Computed values

According to SevenNet-0 (machine-learned potential), GeTiO3 (space group I4/m) (remark: doubtful: it relaxed to a cell whose proportions differ from the given one's by over 8%) has a volume of 16 Å³/atom.
According to SG4, PbSnCd2Se4 (space group R3m) (in the PbSnZn2Se4 lattice) has a density of states within about 0.2 eV of the Fermi level of 0.060 states/eV per atom.
According to TM, TaNbWMo (space group F-43m) has a density of states within about 0.4 eV of the Fermi level of 0.751 states/eV per atom.
According to r2SCANh, Mg2CdS2Te (space group Cmc21) has a calculated smallest direct gap of 3.320 eV.
According to r²SCAN, RhNi6Cu (space group P4/mmm) (remark: doubtful: it includes the strain energy of another functional's geometry) has a formation energy of 0.0 eV/atom.
According to GGA-PBEsol, ScAuIn5 (space group P4/mmm) has a bulk modulus of 67 GPa.
According to DFT-LDA, Sc6PtTe2 (space group P-62m) has a density of states within about 0.2 eV of the Fermi level of 1.294 states/eV per atom.
According to r²SCAN, TiTa7 (space group P4/mmm) (uniaxially strained by -1% along [001]) has a volume of 18 Å³/atom.
According to HSE, AgAuCu2In8 (space group I4/mmm) has a volume of 23 Å³/atom.
At the r²SCAN level, Fe4CoAl2 (space group R-3m) (at 6 gigapascals) shows a density of states within about 0.2 eV of the Fermi level of 0.549 states/eV per atom, a spin polarisation near the Fermi level of -30.80 % and a largest spin moment on one atom of 2.588 μB.
According to GGA-PBEsol, Gd2TaNbO8 (space group P2) has a formation energy of -3.3 eV/atom.
At the TM level, CrGa (space group P21) (in the CrSn lattice) shows a magnetic moment of 0.0 μB/atom.
At the MACE-MPA-0 (machine-learned potential) level, TlLuTe2 (space group P63/mmc) shows a formation energy of -1.0 eV/atom.
At the HSE level, TiW2Al5 (space group P4/mmm) (under uniaxial strain of +1% in the [110] direction, other dimensions fixed) shows a calculated band gap of 0.0 eV.
At the SCAN+rVV10 level, AmP (space group R-3m) (remark: not the ground state) shows a density of states within about 0.4 eV of the Fermi level of 1.915 states/eV per atom and a largest spin moment on one atom of 6.323 μB.
At the HSE level, BeZn2Se2Te (space group P3m1) (+1.5% biaxial strain in the (10-10) plane) shows an electron effective mass of 0.16 m_e.